DFT results

## niobium nitride (Nb4N3) (space group I4/mmm), diffusion of interstitial nickel
r2SCAN meta-GGA results
remark: not checked against measurements; a lower path may be missing
activation energy for migration within the (001) plane: 3.54 eV
Em (3D), upper bound: 4.25 eV
formation energy of the highest transition state for Ni migration, referenced to bulk Ni: 5.60 eV

## diffusion of the interstitial F along the coincidence interface of C54 TiSi2(001) with Si-terminated 3C-SiC(111), matched at 3:7 surface cells, rotated by 10.7°, SiC strained by 1.6% and 1%, with a the shortest axis and c the longest
r2SCAN meta-GGA results
remark: this method missed its lab check; an idealized interface; some host atoms leave their sites in the lowest form
Em along [110]: 1.66 eV
activation energy for in-plane migration normal to [110]: 1.66 eV
minimum migration barrier over directions, relative to the bulk value: 1.31 eV
migration barrier in the easiest direction minus the bulk's, plus the segregation energy: -0.88 eV

## zirconium carbide (ZrC) (space group Fm-3m), yttrium diffusion via vacancies, on Zr's site, paired with a vacancy of Zr
optB86b-vdW on r²SCAN geometries results
remark: not checked against measurements; a lower path may be missing; activation energies built on it missed their lab check
migration energy for three-dimensional diffusion: 4.86 eV
highest transition-state energy among the impurity hops, referenced to the ground-state impurity–vacancy complex: 3.51 eV

## iridium oxide (IrO2) (space group P42/mnm), indium diffusion via vacancies, on Ir's site, paired with a vacancy of Ir
r2SCAN meta-GGA results
remark: not checked against measurements; activation energies built on it missed their lab check
Em along [1-10]: 4.83 eV
upper-bound migration barrier for diffusion in the (001) plane: 4.91 eV
Em (3D), upper bound: 5.09 eV
highest transition-state energy among the impurity hops, referenced to the ground-state impurity–vacancy complex: 2.70 eV

## diffusion of the pair of substitutional B and a vacancy on Si sites along the coincidence interface of tetragonal MoSi2(110) with N-terminated TiN(111), matched at 4:9 surface cells, rotated by 0.1°, TiN strained by 0.9% and 0.6%
DFT (PBEsol) results
remark: the same calculation in r2SCAN missed its lab check; an idealized interface
Em along [-111]: 1.79 eV
activation energy for in-plane migration normal to [-111]: 1.79 eV
minimum migration barrier over directions, relative to the bulk value: 1.18 eV
migration barrier in the easiest direction minus the bulk's, plus the segregation energy: -0.42 eV

## diffusion of the pair of substitutional Ru and a vacancy on Al sites in bulk CsCl-type IrAl
r2SCAN meta-GGA results
remark: not checked against measurements
migration energy: 3.77 eV

## TiB2 (space group P6/mmm), Pt migration by the interstitial mechanism
r2SCAN meta-GGA results
remark: not checked against measurements
activation energy for migration within the (001) plane: 2.35 eV
migration energy for three-dimensional diffusion: 3.27 eV
energy of the true interstitial relative to the lowest-energy configuration, in which it occupies a host site: 1.88 eV
activation energy for migration as a true interstitial, with no stop on a host atom's site: 0.48 eV

## diffusion of the interstitial C in bulk θ-CuAl2
r²SCAN+rVV10 results
remark: the same calculation in r2SCAN missed its lab check
migration energy: 0.84 eV

## RuAl (space group Pm-3m), Zr migration by the vacancy mechanism, on Al's site, paired with a vacancy of Al
PBEsol on r²SCAN geometries results
remark: not checked against measurements; a structure wasn't relaxed in its final electronic state; an upper bound; activation energies built on it missed their lab check
migration energy for three-dimensional diffusion: 3.31 eV
highest transition-state energy among the impurity hops, referenced to the ground-state impurity–vacancy complex: 3.17 eV

## hafnium carbide (HfC) (space group Fm-3m), diffusion of interstitial tin
optB86b-vdW on r²SCAN geometries results
remark: not checked against measurements
migration energy for three-dimensional diffusion: 3.70 eV
formation energy of the highest transition state for Sn migration, referenced to bulk Sn: 13.56 eV
energy of the true interstitial relative to the lowest-energy configuration, in which it occupies a host site: 2.18 eV
activation energy for migration as a true interstitial, with no stop on a host atom's site: 1.51 eV

## vanadium nitride (V2N) (space group P-31m), diffusion of interstitial gold
PBEsol on r²SCAN geometries results
remark: not checked against measurements
activation energy for migration within the (001) plane: 2.26 eV
migration energy for three-dimensional diffusion: 3.17 eV
formation energy of the highest transition state for Au migration, referenced to bulk Au: 8.49 eV

## diffusion of the interstitial O along the coincidence interface of Al3Sc(111) with Ru(0001), matched at 3:13 surface cells, rotated by 16.1°, Ru strained by 2.7% and 2.7%
r2SCAN meta-GGA results
remark: this method missed its lab check; an idealized interface
Em along [10-1]: 0.57 eV
Em along [-12-1]: 0.57 eV
minimum migration barrier over directions, relative to the bulk value: -0.02 eV
migration barrier in the easiest direction minus the bulk's, plus the segregation energy: -0.59 eV

## nickel silicide (NiSi2) (space group Fm-3m), scandium diffusion via vacancies, starting from Sc on Ni's site and a vacancy of Ni, whose lowest pair has Sc moved to Si's site
optB86b-vdW on r²SCAN geometries results
remark: not checked against measurements; an upper bound; activation energies built on it missed their lab check
migration energy for three-dimensional diffusion: 2.98 eV
highest transition-state energy among the impurity hops, referenced to the ground-state impurity–vacancy complex: 1.46 eV

## niobium nitride (NbN) (space group P-6m2), diffusion of interstitial lithium
r2SCAN meta-GGA results
remark: not checked against measurements
migration energy for three-dimensional diffusion: 5.01 eV
formation energy of the highest transition state for Li migration, referenced to bulk Li: 7.59 eV

## titanium nitride (TiN) (space group Fm-3m), iridium diffusion via vacancies, on Ti's site, paired with a vacancy of Ti
r2SCAN meta-GGA results
remark: not checked against measurements; activation energies built on it missed their lab check
migration energy for three-dimensional diffusion: 3.82 eV
highest transition-state energy among the impurity hops, referenced to the ground-state impurity–vacancy complex: 1.82 eV

## calcium fluoride (CaF2) (space group Fm-3m), diffusion of interstitial platinum, path: the lowest for long-range travel, charge 0
r2SCAN meta-GGA results
remark: not checked against measurements
migration barrier: 0.79 eV

## OsAl (space group Pm-3m), Mo migration by the vacancy mechanism, on Al's site, paired with a vacancy of Al
RPBE on r²SCAN geometries results
remark: not checked against measurements; activation energies built on it missed their lab check
migration energy for three-dimensional diffusion: 4.68 eV
highest transition-state energy among the impurity hops, referenced to the ground-state impurity–vacancy complex: 4.68 eV

## hafnium nitride (HfN) (space group Fm-3m), gallium diffusion via vacancies, on N's site, paired with a vacancy of N
optB86b-vdW on r²SCAN geometries results
remark: not checked against measurements; activation energies built on it missed their lab check
migration energy for three-dimensional diffusion: 3.47 eV
highest transition-state energy among the impurity hops, referenced to the ground-state impurity–vacancy complex: 3.47 eV

## rutile GeO2 (space group P42/mnm), diffusion of interstitial vanadium, path: the lowest for long-range travel along one line, charge +3
r2SCAN meta-GGA results
remark: not checked against measurements
migration barrier: 0.74 eV
ΔVm (> 0 if the migration barrier rises under compression): 1.0 Å3

## Ru2Al3 intermetallic (space group I4/mmm), tin diffusion via vacancies, on Al's site, paired with a vacancy of Al
r2SCAN meta-GGA results
remark: not checked against measurements; an upper bound; activation energies built on it missed their lab check
activation energy for migration within the (001) plane: 1.69 eV
Em (3D), upper bound: 4.08 eV
highest transition-state energy among the impurity hops, referenced to the ground-state impurity–vacancy complex: 1.16 eV

## TaSi2 (space group P6222), Zr migration by the vacancy mechanism, on Ta's site, paired with a vacancy of Ta
optB86b-vdW on r²SCAN geometries results
remark: not checked against measurements; an upper bound; activation energies built on it missed their lab check
Em along [001]: 5.47 eV
Em (3D), upper bound: 5.51 eV
highest transition-state energy among the impurity hops, referenced to the ground-state impurity–vacancy complex: 4.54 eV

## diffusion of the interstitial H along the coincidence interface of C54 TiSi2(001) with bcc Ta(110), matched at 6:15 surface cells, rotated by 10.7°, Ta strained by 1.6% and 0.2%, with a the shortest axis and c the longest
r2SCAN meta-GGA results
remark: this method missed its lab check; an idealized interface
Em along [110]: 0.30 eV
activation energy for in-plane migration normal to [110]: 0.30 eV
minimum migration barrier over directions, relative to the bulk value: -0.09 eV
migration barrier in the easiest direction minus the bulk's, plus the segregation energy: -1.03 eV

## diffusion of the pair of substitutional P and a vacancy on Ni sites along the Σ5 (310)[001] symmetric tilt grain boundary in CsCl-type NiAl
DFT (PBEsol) results
remark: not checked against measurements; a path might leave an antisite behind; a lower path may exist
Em along [1-30]: 3.89 eV
minimum migration barrier over directions, relative to the bulk value: -0.72 eV
migration barrier in the easiest direction minus the bulk's, plus the segregation energy: -2.76 eV

## Ta (space group Im-3m), Ga migration by the vacancy mechanism, on Ta's site, paired with a vacancy of Ta
optB86b-vdW on r²SCAN geometries results
remark: not checked against measurements
migration energy for three-dimensional diffusion: 0.88 eV
highest transition-state energy among the impurity hops, referenced to the ground-state impurity–vacancy complex: 0.57 eV
impurity–vacancy binding energy (positive if attractive): 0.42 eV

## Cu (space group Fm-3m), beryllium diffusion via vacancies, on Cu's site, paired with a vacancy of Cu
RPBE on r²SCAN geometries results
remark: not checked against measurements
migration energy for three-dimensional diffusion: 0.56 eV
highest transition-state energy among the impurity hops, referenced to the ground-state impurity–vacancy complex: 0.56 eV
impurity–vacancy binding energy (positive if attractive): 0.02 eV

## niobium boride (NbB2) (space group P6/mmm), potassium diffusion via vacancies, on Nb's site, paired with a vacancy of Nb
PBEsol on r²SCAN geometries results
remark: not checked against measurements; activation energies built on it missed their lab check
activation energy for migration within the (001) plane: 6.41 eV
Em (3D), upper bound: 8.72 eV
highest transition-state energy among the impurity hops, referenced to the ground-state impurity–vacancy complex: 3.31 eV

## vanadium aluminum carbide (V2AlC) (space group P63/mmc), diffusion of interstitial nickel
RPBE on r²SCAN geometries results
remark: not checked against measurements
activation energy for migration within the (001) plane: 0.65 eV
Em (3D), upper bound: 5.93 eV
formation energy of the highest transition state for Ni migration, referenced to bulk Ni: 2.03 eV

## cubic Y2O3 (space group Ia-3), Cl migration by the vacancy mechanism, path: the lowest for long-range travel, on O's site, paired with a vacancy of O, charge +1
r2SCAN meta-GGA results
remark: a change of spin could lower the barrier; not checked against measurements
migration barrier: 2.09 eV

## diffusion of the pair of substitutional S and a vacancy on Ti sites along the (011) twin boundary in C54 TiSi2, with a the shortest axis and c the longest
RPBE results
remark: not checked against measurements; a path might leave an antisite behind
Em along [100]: 3.39 eV
Em along [01-1]: 2.64 eV

## diffusion of the pair of substitutional O and a vacancy on N sites along the (10-13) twin boundary in WC-type TaN
DFT (PBEsol) results
remark: not checked against measurements
Em along [1-210]: 2.70 eV
Em along [30-3-2]: 5.38 eV
minimum migration barrier over directions, relative to the bulk value: -0.96 eV
migration barrier in the easiest direction minus the bulk's, plus the segregation energy: -4.92 eV

## Mo3Al intermetallic (space group Pm-3n), germanium diffusion via vacancies, starting from Ge on Mo's site and a vacancy of Mo, whose lowest pair has Ge moved to Al's site
r2SCAN meta-GGA results
remark: not checked against measurements; an upper bound; activation energies built on it missed their lab check
migration energy for three-dimensional diffusion: 3.18 eV
highest transition-state energy among the impurity hops, referenced to the ground-state impurity–vacancy complex: 2.04 eV

## Al (space group Fm-3m), sodium diffusion via vacancies, on Al's site, paired with a vacancy of Al
optB86b-vdW on r²SCAN geometries results
remark: not checked against measurements
migration energy for three-dimensional diffusion: 0.52 eV
highest transition-state energy among the impurity hops, referenced to the ground-state impurity–vacancy complex: 0.20 eV
impurity–vacancy binding energy (positive if attractive): 0.03 eV